Computed values

MgTa₂O₆ (magnesium tantalum oxide) (P4₂/mnm)
functional: r²SCAN
clamped-ion permittivity ε_∞ computed with the r2SCAN functional: 4.68